{"compound": "SnPt3Se8", "space_group": "C2/m", "method": "r2SCAN+D3(BJ)", "minimum first-shell coordination distance d_min of Se [angstrom]": 2.516, "distance from selenium to the furthest atom in its first coordination sphere [angstrom]": 2.694}